Simulation summary

When MgZn5O6 (P3m1) is calculated with DFT (PBE), the cell volume per atom is 12.3 Å³/atom.

When AlB5N3P3 (Amm2) is calculated with rVV10, the cell volume per atom is 15.4 Å³/atom.

We ran DFT (PBE) on EuZn2CSe (P3m1) (-2% biaxial strain in the (0001) plane) (remark: doubtful) and found that its N(E) within ~0.2 eV of EF is 0.340 states/eV per atom and its spin polarization around the Fermi energy is 96.98 %.

We ran mBJ on CdZn2P2 (P-42m) and found that its theoretical minimum direct band gap is 0.190 eV.

We ran DFT (PBE) on trigonal W2N (#162) (-2% (0001) biaxial strain) (remark: doubtful) and found that its energy difference ΔE with respect to the unstrained lattice is 8.902 meV atom⁻¹.

When tetragonal Mg2CdZnO4 (#123) (+1% (110) biaxial strain) is calculated with DFT (PBE), the theoretical band gap is 0.28 eV.

When orthorhombic Cd3Mg4O7 (#44) is calculated with r2SCAN meta-GGA, the cell volume per atom is 13.6 Å³/atom.

When tetragonal Ca2MnO3F (#129) is calculated with PBE+U, the maximum site-projected spin moment is 3.780 μB.

We ran PET-MAD-S 1.6+D3(BJ) (machine-learned potential) on trigonal In2GaAlN4 (#156) (ε_[0001] = -1.2%, uniaxial) and found that its energy difference ΔE with respect to the unstrained lattice is 1.561 meV atom⁻¹ and its σ_uniaxial (tensile > 0) is -3.237 GPa.

When a two-dimensional (2D) nanosheet of ordered In0.5Ga0.5Se (in-plane strain: +0.75%, biaxial) is calculated with r2SCAN meta-GGA, the energy difference ΔE with respect to the unstrained lattice is 0.846 meV atom⁻¹ and the average in-plane stress (tensile positive) is 0.614 N/m.

When rhombohedral LaGaO3 (#167) (+0.75% (0001) biaxial strain) is calculated with MACE-MPA-0 (machine-learned potential), the energy difference ΔE with respect to the unstrained lattice is 1.489 meV atom⁻¹ and the average in-plane normal stress (+ tensile, − compressive) is 2.603 GPa.

Experiment gives unstrained CdS (wurtzite, P63mc) an electronic permittivity of 5.4 and a refractive index of 2.506 (at 589 nm, 293 K). When greenockite (CdS) (+2.4% (0001) biaxial strain) is calculated with DFT (PBEsol) (remark: doubtful), the ε∞ (isotropic average) is 6.348 and the isotropically averaged refractive index n(λ → ∞) is 2.519.